{"formula": "splitting of surface-bound N2H4 into 2 surface-bound NH2 fragments on rhodium(111) with a pre-existing fluorine coverage of 11.9 atoms per nm²", "case": "1.01 nm² cell", "xc": "RPBE//rev-vdW-DF2", "remark": "any barrier to entering the layer is left out", "energy of the transition state relative to the gas-phase reactant [eV]": 0.40}
{"formula": "the reaction HCOOH* → HCOO* + H* on Mo(321) precovered with 5.4 I per nm²", "case": "1.11 nm² cell", "xc": "rev-vdW-DF2", "remark": "this method missed its lab check on clean surfaces' barriers; any barrier to entering the layer is left out", "energy of the transition state relative to the gas-phase reactant [eV]": -0.21}